DFT results

| Compound | Symmetry | Case | Functional | Mean atomic volume [Å³ per atom] |
|---|---|---|---|---|
| RbAsTe$_2$ | R3m | - | PET-OMAD-S (machine-learned potential) | 33 |
| Ga$_5$P$_2$As$_2$Sb | R3m | under 1.5 GPa pressure | GGA-PBEsol | 22 |
| Y2CBr2 | R-3m | - | HSE06+D3(BJ) | 23 |
| PtS$_2$Cl$_2$ | C2/m | - | rev-vdW-DF2 | 21 |
| Hg$_3$Be$_3$Se$_4$Te$_2$ | P3m1 | - | r²SCAN | 25 |
| tantalum niobium carbide (Ta$_4$Nb$_2$C$_3$) | P3m1 | - | GGA-PBEsol | 14 |
| intermetallic HfZrZnIn | P4mm | - | GGA-PBEsol | 19 |
| ZnHg4SSeTe3 | Cm | - | r²SCAN | 31 |